First-principles data

* β-ZrF4 (100) facet, ligand transfer F* + AlCl(CH3)2 → CH3* + AlFCl(CH3), which hands CH3 to a top Zr atom (originally bonded to 6 F; already with 2 CH3 in place of as many F), simulation cell with a 1.54 nm² cross-section parallel to the surface: RPBE//r2SCAN+rVV10 (remark: r2SCAN+rVV10 missed its lab check on barriers; a higher saddle may lie on the way; a lower path may exist; the barrier may be largely the molecule's release from another site; the saddle may be that of another motion; this method's largest rise lies between other states) reaction barrier with respect to the adsorbed reactant 1.44 eV, energy of the TS referenced to the separated reactants 1.36 eV, reverse barrier from an intermediate 0.76 eV
* the reaction Ni(CH3NC(CH3)NCH2)* → Ni* + CH3NC(CH3)NCH2* on Ni-terminated δ-Ni2Si(100) (axes b < a < c): harmonic transition-state theory on RPBE//rev-vdW-DF2 lg(k_fwd/s⁻¹) at 200 °C 10.6, lg(k_fwd/s⁻¹) at 300 °C 11.0, lg(k_fwd/s⁻¹) at 400 °C 11.3, log10 kb (s⁻¹ per site, unit coverages) at 300 °C 9.9
* CHCHC(O)CHCHC* + O* -> CCHCHC(O)CHC* + OH* on Mo (110): RPBE//rev-vdW-DF2 ETS − EIS, with the reactants adsorbed separately as the initial state 1.63 eV
* bcc Mo(110) / 7.5 C atoms per nm² / CsCl-type NiAl(110) junction, layers listed bottom to top, 9:6 commensurate supercell, up to 2.5% strain, close-packed directions misaligned by 16° between successive crystals: r2SCAN meta-GGA (remark: an idealized interface) mean Bader partial charge of C in the interlayer -1.53 e, min. C-Al interatomic distance, d_min 2.33 Å, min. C-Ni interatomic distance, d_min 1.99 Å, min. C-Mo interatomic distance, d_min 2.02 Å
* hydroxylated α-cristobalite SiO2(101) with 4.9 single silanols per nm², reaction O-SiMe2(NMe2)* + N2H4 → O-SiMe2(NHNH2)* + HNMe2 (co-reactant's ligand exchange; following O-H* + SiMe2(NMe2)2 → O-SiMe2(NMe2)* + HNMe2; the grafted Si is bonded to one O of the surface), cell cross-section 1.63 nm² parallel to the surface: rev-vdW-DF2//r2SCAN+rVV10 (remark: not checked against measurements) adsorption energy prior to reaction, negative for binding -0.84 eV, reaction energy from separated reactants to separated products 0.26 eV, reaction energy at the most stable site found, from separated reactants to separated products -0.07 eV, reaction energy ΔE, separated reactants → adsorbed products (before desorption) -0.10 eV, E_des of the gaseous product 0.36 eV
* ionization equilibrium [Ru(OH)3(H2O)3]⁺ ⇌ H⁺ + [Ru(OH)4(H2O)2] in aqueous media: ωB97M-V/SMD//B3LYP-D4 with no outer waters and a literature proton hydration energy (remark: this method missed its lab check; the method's mean absolute error on like measurements is 4.1 log units) dissociation constant (pKa, 25 °C) 0.1, standard Gibbs free energy change for the reaction at 25 °C 0.8 kJ mol⁻¹
* dimerized Si(100) (2×1) fully covered by OH/H pairs, one per dimer, with the OH groups in line along one side of the row, Zr atom (bonded to 4 Cl, and to 2 O of the surface) of intact adsorbed ZrCl4, surface coverage 0.85 nm⁻²: r2SCAN ΔSCF on r2SCAN+rVV10 geometries (remark: not checked against measurements; less sure, as electrons probably drifted into a level that the hole pulls down; less sure for a transition metal in a compound) EB(Zr 3d5/2) − EB(Zr 3d5/2 of Zr bonded to 4 Cl in gas-phase ZrCl4) -2.69 eV, screening contribution to the Zr 3d5/2 binding energy shift with respect to Zr bound to 4 Cl atoms in gaseous ZrCl4 -1.63 eV
* wurtzite Al0.67Sc0.33N alloyed with La at 8.33% of the cation sites, σ = 0, single SQS configuration, Al28Sc16La4N48: GGA-PBEsol longitudinal sound velocity v33^D 7.89 km/s
* zinc-blende GaAs (F-43m), Pb on Ga's site, charge +1, no free-carrier scattering, 1e20 defects/cm³: PBEsol (partly with r2SCAN force constants) + T-matrix and Boltzmann transport (remark: the same calculation in r2SCAN missed its lab check on dopants that give free carriers; the defect's scattering is probably a little low; from a small supercell, whose images affect the defect strongly) κ_lat(200 K) 29.3 W/mK, κ_lat(400 K) 16.2 W/mK, κ_lat(600 K) 11.1 W/mK
* Ir(CH2CHCH2)3* → Ir(CH2CHCH2)2(CH2CCH2)* + H* on Ir(211): optB88-vdW//rev-vdW-DF2 (remark: this method puts whole depositions too far uphill) surface reaction energy ΔE, each adsorbate in its own cell -0.81 eV
* gaseous Sn(OtBu), name: (tert-butoxo)tin: ωB97M-V//ωB97X-D3(BJ) Sn 5p weight in the hole orbital created by vertical ionization 91 %, r.m.s. radius of the orbital that loses an electron on vertical ionisation 1.9 Å
* the aqueous cleavage of the Si-N bond of SiH(OH)2-NHSiH3 (a cluster model of silicon nitride) by acid hydrolysis with H3O⁺, 3 further explicit waters, etchant at 1 mol/L, associative path: ωB97M-V/SMD//B3LYP-D4 (remark: this method missed its lab check; the vibrations don't confirm a saddle) TS1 electronic energy relative to the free reactants (Si-O bond forms) -35.7 kJ mol⁻¹